DFT-r2SCAN predicts that MnLaGe3 [P6_3/mmc, #194] has a mean net atomic charge of La from Bader analysis of 1.51 e, a mean net atomic charge of Mn from Bader analysis of 0.58 e and a mean net atomic charge of Ge from Bader analysis of -0.70 e.
r2SCAN+rVV10 predicts that La2Se2S [Cmc21] has a mean net atomic charge of La from Bader analysis of 1.86 e, a mean net atomic charge of Se from Bader analysis of -1.24 e and a mean net atomic charge of S from Bader analysis of -1.24 e.
DFT-r2SCAN gives InAu6Cu5 [P2/m, #10] a mean net atomic charge of Cu from Bader analysis of 0.34 e, a mean net atomic charge of Au from Bader analysis of -0.43 e and a mean net atomic charge of In from Bader analysis of 0.86 e.
r2SCAN+rVV10 gives Ag8LaTe6 [R-3, #148] a mean net atomic charge of Ag from Bader analysis of 0.12 e, a mean net atomic charge of La from Bader analysis of 1.66 e and a mean net atomic charge of Te from Bader analysis of -0.44 e.
DFT-r2SCAN gives Cu4SrSb2 [R-3m, #166] a mean net atomic charge of Sr from Bader analysis of 1.36 e, a mean net atomic charge of Cu from Bader analysis of 0.01 e and a mean net atomic charge of Sb from Bader analysis of -0.71 e.
DFT-r2SCAN predicts that Ti5Bi4Sr2O18 [P1, #1] has a mean net atomic charge of Sr from Bader analysis of 1.63 e, a mean net atomic charge of Bi from Bader analysis of 1.98 e, a mean net atomic charge of Ti from Bader analysis of 2.31 e and a mean net atomic charge of O from Bader analysis of -1.26 e.
DFT-r2SCAN predicts that Pd12La3Ca [P4/mmm, #123] has a mean net atomic charge of Ca from Bader analysis of 1.34 e, a mean net atomic charge of La from Bader analysis of 1.47 e and a mean net atomic charge of Pd from Bader analysis of -0.48 e.
DFT-r2SCAN predicts that InCuLa2S5 [Cmc2_1, #36] has a mean net atomic charge of La from Bader analysis of 1.91 e, a mean net atomic charge of Cu from Bader analysis of 0.49 e, a mean net atomic charge of In from Bader analysis of 1.41 e and a mean net atomic charge of S from Bader analysis of -1.14 e.
DFT-r2SCAN gives Pd14Y2B5 [I4_1/amd, #141] a mean net atomic charge of Y from Bader analysis of 1.82 e, a mean net atomic charge of Pd from Bader analysis of -0.29 e and a mean net atomic charge of B from Bader analysis of 0.08 e.
DFT-r2SCAN predicts that CuZr2Sc [Immm, #71] has a mean net atomic charge of Sc from Bader analysis of 1.39 e, a mean net atomic charge of Zr from Bader analysis of 0.12 e and a mean net atomic charge of Cu from Bader analysis of -1.62 e.
DFT-r2SCAN gives Fe2Sr2LiN3 [C2/c, #15] a mean net atomic charge of Li from Bader analysis of 0.85 e, a mean net atomic charge of Sr from Bader analysis of 1.45 e, a mean net atomic charge of Fe from Bader analysis of 0.63 e and a mean net atomic charge of N from Bader analysis of -1.67 e.
DFT-r2SCAN predicts that In5CuPtBa [Imm2, #44] has a mean net atomic charge of Ba from Bader analysis of 1.27 e, a mean net atomic charge of Pt from Bader analysis of -1.36 e, a mean net atomic charge of Cu from Bader analysis of -0.52 e and a mean net atomic charge of In from Bader analysis of 0.12 e.